Q: What does r²SCAN+rVV10 give for Na3InCl6 (space group P-31c)?
A: The net magnetic moment μ is 0.00 μ_B/atom.

Task: estimate the r2SCAN result for Fe5Ni3 (space group P4/mmm).
Answer: net magnetic moment μ 2.01 μ_B/atom
Measurements on Fe0.625Ni0.375 (alloy) find a saturation moment per atom of 1.914 μB (2 K, mean moment, mainly fcc).

Task: estimate the r²SCAN+rVV10 result for Zn₃Ti₃N (space group Fd3̄m, no. 227) (remark: the magnetic order is undecided).
Answer: net magnetic moment μ 0.00 μ_B/atom

Q: What does r²SCAN+U give for Mn₂Co₂MgO₈ (space group Imm2, no. 44)?
A: The net magnetic moment μ is 0.00 μ_B/atom.

Q: What does r2SCAN give for Ag₄Li₅ (space group I4/mmm, no. 139)?
A: The net magnetic moment μ is 0.00 μ_B/atom.

Q: What does HSE06 give for SrP₃ (space group C2/m, no. 12)?
A: The net magnetic moment μ is 0.00 μ_B/atom.

Task: estimate the HSE06+D3 result for GaHg₂AgSe₄ (space group I4̄2m, no. 121).
Answer: net magnetic moment μ 0.00 μ_B/atom

Task: estimate the r²SCAN+U result for Ni₁₅CuSr₁₆O₄₈ (space group P1̄, no. 2) (remark: the magnetic order is undecided).
Answer: net magnetic moment μ 0.01 μ_B/atom

Q: What does r²SCAN+rVV10 give for Cs₂SnN₆H₁₂ (space group P3̄, no. 147)?
A: The net magnetic moment μ is 0.00 μ_B/atom.

Q: What does r2SCAN give for InAgK (space group P2₁/m, no. 11)?
A: The net magnetic moment μ is 0.00 μ_B/atom.

Q: What does HSE06 give for Be2Si2As3P (space group C2)?
A: The net magnetic moment μ is 0.00 μ_B/atom.

Q: What does r2SCAN give for FeSc₃₅Sb₁₈P₁₈ (space group P3m1, no. 156) (remark: the magnetic order is undecided)?
A: The net magnetic moment μ is 0.05 μ_B/atom.